First-principles data

1. Hf3ZrGe4Sb4 (I4mm), at 3 GPa: r2SCAN lattice constant a 5.334 Å, lattice constant c 17.11 Å, density 9.580 g/cm³, mean distance to the nearest neighbour 2.808 Å, shortest distance from Hf to its first shell of neighbours 2.841 Å, longest distance from Hf to its first shell of neighbours 3.110 Å
2. ZrNbAlC (P-6m2): r2SCAN-L theoretical band gap 0.0 eV
3. Mg4Te3Se (Amm2): LDA (remark: doubtful: it includes the strain energy of another functional's geometry) formation energy -0.9 eV per atom
4. Sr₂SeTe (#166): HSE06 theoretical band gap 2.4 eV
5. VInF3 (Pm-3m), -3% biaxial strain in the (111) plane, other dimensions held: HSE06 highest zone-centre vibration of the computed cell 535.7 cm⁻¹, largest spin moment on one atom 2.411 μB, energy relative to the unstrained cell 14.39 meV/atom, mean in-plane stress, positive in tension -5.516 GPa
6. Ag₂NiO₂ (#166): PBEsol+SOC density of states within about 0.2 eV of the Fermi level 0.522 states/eV per atom, largest spin moment on one atom 0.406 μB, largest orbital moment on one atom, in size 0.028 μB
7. Mg3NbN3 (Cmcm): PET-OMat-S (machine-learned potential) formation energy -0.8 eV per atom
8. RbAgSi₂ (#123): PBEsol hole mass (harmonic mean over directions) 0.566 m_e, elastic constant C11 12.38 GPa, elastic constant C12 6.19 GPa, elastic constant C13 -0.46 GPa, elastic constant C33 148.8 GPa
9. CsRbH₄N₂ (#6), +1.5% biaxial strain in the (001) plane: optB86b-vdW theoretical smallest direct gap 1.993 eV
10. Ti3AuN (Pm-3m): PBEsol+DMFT largest lasting moment of a d shell in the paramagnet 0.253 μB, largest instantaneous moment of a d shell 1.601 μB, mass enhancement of the quasiparticles 1.332
11. ZrSnO₄ (#65), at 4 GPa: PET-OMAD-S (machine-learned potential) volume 12 Å³ per atom
12. Sn₂GeSi (#122): PET-OMat-S (machine-learned potential) volume 29 Å³ per atom